DFT results

1. an NbOI2-type monolayer of NbOCl2, at +2% biaxial strain, in a form with the cell's two metals shifted opposite ways, on the polar form's lattice: r2SCAN meta-GGA (remark: not checked against measurements) E$_{rel}$ (reference: polar structure) 15.13 meV per 8-atom cell
2. amorphous Al$_{2}$O$_{3}$ with 7.2 OH/nm², reaction C6H5S* + H* → PhSH at a full inhibitor layer of benzenethiol (bound by PhSH + OH* → C6H5S* + H2O; 2.7 per nm²), 1.11 nm² cell: transition-state theory on rev-vdW-DF2//r²SCAN+rVV10 (remark: r2SCAN+rVV10 missed its lab check on layers' densities and losses; one patch of a glass that a learned potential made; other bonds change too; the reference surface relaxed to a lower form; the slab has a lower form) k$_{B}$ T² d ln k$_{des}$/dT for the gaseous product at 250 °C 0.61 eV, log10 k$_{des}$ (k$_{des}$ in s⁻¹) for the gaseous product at 250 °C 11.5
3. interstitial C segregated to the tetragonal WSi$_{2}$(110)/TiN(111) interface with N termination of the TiN, one solute atom per 0.71 nm², matched at 4:9 surface cells, rotated by 0.2°, TiN strained by 1.2% and 0.4%: DFT (PBEsol) (remark: the same calculation in r2SCAN missed its lab check; an idealized interface, with no sites tried inside the TiN) ΔW$_{sep}$ per solute atom (Rice-Wang), solute on the WSi$_{2}$ fracture surface, negative for embrittlement -0.40 eV
4. ZrSiO$_{4}$ in I4$_{1}$/amd, #141, Cu interstitial (Cu$_{i}$): DD-RSH-CAM (remark: a lower state may be missing; the carriers may be the host's own; this method missed its lab check on levels) zero-phonon transition energy for hole capture by the q = +1 defect 4.09 eV, relaxation energy for hole capture in charge state +1 1.67 eV, ⟨ħω⟩ (h⁺ capture, initial q = +1) 65 meV, classical barrier ΔE$_{b}$ for non-radiative hole capture in the +1 charge state 0.88 eV, peak photon energy emitted if hole capture by the +1 charge state is radiative 2.42 eV, photoluminescence linewidth at 300 K for recombination of a valence-band hole with the defect in charge state +1 0.84 eV
5. dissociation step AlH$_{3}$(N(CH$_{3}$)$_{3}$)(ad) → AlH$_{3}$(ad) + N(CH$_{3}$)$_{3}$(ad) on the Cu(111) slab: optB88-vdW//rev-vdW-DF2 (remark: the same calculation in rev-vdW-DF2 missed its lab check; it probably has a faster way to split) E$_{TS}$ − E$_{IS}$, with the adsorbed reactant as initial state 0.73 eV, transition-state energy referenced to the vapour-phase reactant -0.79 eV
6. h-BN-like Al$_{0.67}$Sc$_{0.33}$N with 2.08% Lu substitution on the cation sublattice, layers constrained to be planar, stress-free, one quasi-random Al31Sc16LuN48 cell: r²SCAN+rVV10 ECN(Al) 4.6, mean Al bond length 1.980 Å, ECN(Sc) 4.8, mean Sc bond length 2.111 Å, ECN(Lu) 4.8, mean Lu bond length 2.174 Å
7. Ir(111)-(2×2) with 0.25 ML of O in fcc sites, S atom (bonded to 3 Ir of the surface) of reacted COS (split into CO (on Ir) and S (on Ir)), coverage 0.98 per nm²: PBEsol ΔSCF on r²SCAN+rVV10 geometries (remark: its lab check passed, but had no case like this; other products may be lower) sulfur 2p3/2 electron binding energy below the Fermi level after calibration against a single experimental peak 162.22 eV
8. amorphous SiO$_{2}$ with 4.1 OH/nm², reaction [C2H3O2]* + HfCp(OMe)3 → OMe* + [C2H3O2]Hf(C5H5)(OMe)2 (HfCp(OMe)3 = (cyclopentadienyl)trimethoxohafnium) at a full inhibitor layer of acetic acid (bound by AcOH + OH* → C2H3O2* + H2O; 3.4 per nm²), less one molecule per cell,, 1.45 nm² cell: ωB97M-V//r²SCAN+rVV10 (remark: not checked against measurements; one patch of a glass that a learned potential made; the slab has a lower form) saddle-point energy relative to the isolated reactants -0.18 eV, activation energy E$_{a}$ referenced to the adsorbed state 1.11 eV, ΔE$_{rxn}$ (separated reactants → adsorbed products) -0.94 eV, net reaction energy with reactants and products at infinite separation -0.36 eV